DFT results

Calculations on niobium substituting for vanadium in UV₂O₆ (space group #162) (25% Nb-doped) with DFT-PBEsol (remark: doubtful) yield a DOS near EF (about ±0.4 eV) of 0.662 states/eV per atom and a spin polarization near the Fermi level of 86.41 %.
Calculations on phosphorus substituting for oxygen (next to 1 Bi) in KBa₂BiO₅ (space group #71) (1 out of 20) with MACE-MPA-0 (machine-learned potential) yield a ΔE_sub of 4.42 eV.
Calculations on the (101) surface of Ti5ZnSb2 (space group I4/mcm) (9.2 Å film) with DFT-r2SCAN yield a WF of 3.78 eV.
Calculations on ordered K₀.₅Na₀.₅TlO (space group #8) with DFT-PBEsol yield a lowest Γ-point phonon frequency excluding acoustic modes (imaginary reported as negative) of 52.52 cm-1.
Calculations on a (100)-oriented surface of calcium orthostannate (Ca₂SnO₄) (space group #55) (thickness t = 5.7 Å) with DFT-PBEsol yield a surface energy per unit area of 1.62 J m-2.
Calculations on ordered Cs₀.₂Rb₀.₈I (space group #71) with DFT-HSE06 yield a cell parameter a of 5.312 angstrom, a lattice parameter b of 7.537 angstrom, a unit-cell edge length c of 26.61 angstrom, a mass density of 3.458 g/cm³, a ⟨dNN⟩ of 3.725 angstrom and a minimum interatomic distance of 3.705 angstrom.
Calculations on a NpRh₂Ge₂(100) slab (space group #139) (thickness t = 4.0 Å) with DFT-r2SCAN yield a WF of 4.18 eV.
With r2SCAN+rVV10, we obtain for Nb substituting for V (site 2 of 3) in V3RuNi3Si5 (space group R3m) (1 in 9) a DOS near EF (about ±0.4 eV) of 0.454 states/eV per atom, a spin polarization near the Fermi level of 3.48 %, a net magnetic moment of the simulation cell (spin only) of 6.035 Bohr magnetons and a largest atomic spin magnetic moment of 0.990 Bohr magnetons.
Calculations on a freestanding sheet of molybdenum ditelluride (MoTe₂) with MS0 yield a conduction band minimum below the vacuum level of 3.74 eV.
Calculations on a KLi₂LuSb₂(112̄0) slab (space group #164) (thickness t = 4.6 Å) with DFT-r2SCAN yield a valence band maximum below the vacuum level of 3.77 eV.
Calculations on Fe₃Co₈NiPd (space group #8) with DFT-PBEsol yield a formation energy of 0.03 eV/atom.
With DFT-HSE06, we obtain for VPd2Zn (space group P4/mmm) a DOS near EF (about ±0.4 eV) of 0.443 states/eV per atom.
With DFT-r2SCAN, we obtain for a (10-10) film of LaRhGa (about 12 Å thick (on the ordered crystal's own axes), with Zr for the outermost La) a DOS near EF (about ±0.2 eV) of 0.597 states/eV per atom.
Calculations on LuO₂ (space group #12) with DFT-r2SCAN yield a bulk elastic modulus of 174 GPa.
Calculations on Pd₃Cu₅ (space group #65) with rSCAN yield a DOS near EF (about ±0.4 eV) of 0.460 states/eV per atom.
Calculations on a neutral magnesium-on-silver antisite (5-fold site) in Ba₂MgAg₃Sn₄ (space group #115) (relative to the pure elements, supercell of 30 atoms) with DFT-HSE06 (remark: doubtful: it includes the strain energy of another functional's geometry) yield an energy of formation of -0.13 eV.
Calculations on Ta₂WMo₂S₁₀ (space group #8) with r2SCAN+D3(BJ) yield a formation energy of -1.13 eV/atom.
With DFT-r2SCAN, we obtain for sodium substituting for titanium in rock-salt titanium nitride (space group #225) (1 out of 27) a DOS near EF (about ±0.4 eV) of 0.381 states/eV per atom.
Calculations on BaCu₂Si (space group #59) with DFT-PBEsol yield a DOS near EF (about ±0.2 eV) of 0.407 states/eV per atom.
Calculations on Rb₂SrSe₂O₈ (space group #166) with DFT-r2SCAN yield a V/N of 16.2 Å³ per atom.
With r2SCAN+SOC, we obtain for indium substituting for silicon in Ba₃Ga₂Si₂ (space group #12) (1 out of 10) (remark: doubtful: it includes the strain energy of another functional's geometry) a ΔE_sub of 0.18 eV.
Calculations on a CsInVCl₆(112̄0) slab (space group #149) (thickness t = 6.5 Å) with r2SCAN+rVV10 (remark: not the ground state) yield a surface energy per unit area of 0.30 J m-2.
With HSE03, we obtain for a neutral indium vacancy (site 3 of 3) in KIn₅S₈ (space group #12) (supercell of 28 atoms) a net magnetic moment of the simulation cell (spin only) of 1 Bohr magnetons.
With PET-OMAD-S (machine-learned potential), we obtain for Ru2Ir3Zn (space group P4/mmm) a V/N of 13.7 Å³ per atom.
With LAK, we obtain for germanium substituting for silicon (next to 1 Mo, 5 Si and 4 W) in ordered W₀.₇₅Mo₀.₂₅Si₂ (space group #65) (12.5% Ge-doped) a DOS near EF (about ±0.4 eV) of 0.103 states/eV per atom.
With PBEsol+DMFT, we obtain for a neutral bismuth-on-chromium antisite in BiCrF₆ (space group #148) (supercell of 32 atoms) a maximum long-time d-shell magnetic moment in the paramagnetic phase of 2.944 Bohr magnetons and a largest instantaneous d-electron local moment of 3.026 Bohr magnetons.
Calculations on a Cs₄PtO₄(100) slab (space group #87) (thickness t = 8.5 Å) with rVV10 (remark: doubtful: it includes the strain energy of another functional's geometry) yield a surface energy per unit area of 0.53 J m-2.
Calculations on KNCO (space group #160) with DFT-r2SCAN yield a V/N of 19.8 Å³ per atom.
With MS0, we obtain for a PtNi₂Si₃(112̄0) slab (space group #160) (thickness t = 7.4 Å) (remark: doubtful: it includes the strain energy of another functional's geometry) a surface energy per unit area of 1.59 J m-2.
With rev-vdW-DF2, we obtain for NbSn₂TeS₃Se₂ (space group #8) (remark: doubtful: it includes the strain energy of another functional's geometry) a formation energy of -0.47 eV/atom.
Calculations on a Sr₂Au(001) slab (space group #58) (thickness t = 11.2 Å) with DFT-PBEsol yield a DOS near EF (about ±0.2 eV) of 0.593 states/eV per atom.
Calculations on Mg₂SnGe₂O₈ (space group #12) with MACE-MPA-0+D3(BJ) (machine-learned potential) yield a Debye temperature ΘD from the average sound velocity of 470.4 K.